First-principles data

| Compound | Symmetry | Method | Remark | ΔE$_{f}$ [eV atom⁻¹] |
|---|---|---|---|---|
| Li2In2S3Se | C2 | GGA-PBEsol | - | -0.93 |
| rhombohedral ordered InP$_{0.25}$As$_{0.25}$Sb$_{0.5}$ | R3m, no. 160 | PET-OMAD-S (machine-learned potential) | - | -0.10 |
| orthorhombic AlRu$_{4}$Ti$_{3}$ | Pmmm, no. 47 | WC | doubtful: it includes the strain energy of another functional's geometry | -0.77 |
| tetragonal InCuPt$_{2}$ | I4/mmm, no. 139 | PET-OMAD-S (machine-learned potential) | - | -0.37 |
| trigonal ordered In$_{0.5}$Ga$_{0.5}$MoO$_{4}$ | P$\bar{3}$m1, no. 164 | BLYP | - | -1.98 |
| orthorhombic ordered Mg$_{0.75}$Zn$_{0.25}$O | Pmmm, no. 47 | BLYP+D3 | - | -2.74 |
| monoclinic CdAsO$_{2}$Cl | P2$_{1}$/m, no. 11 | GGA-PBEsol | - | -1.20 |
| Cs2SrZn2S4 | C2/m | PET-OMAD-S+D3(BJ) (machine-learned potential) | - | -1.41 |
| rhombohedral CuPdBa$_{2}$ | R3m, no. 160 | HSE | doubtful: it includes the strain energy of another functional's geometry | -0.40 |
| orthorhombic PtPdRb$_{4}$H$_{4}$ | Cmmm, no. 65 | GGA-PBEsol | - | -0.24 |
| orthorhombic IrRh$_{2}$V | Ama2, no. 40 | r²SCAN | - | -0.47 |
| hexagonal AuCaSb | P6$_{3}$mc, no. 186 | GAM | - | -0.46 |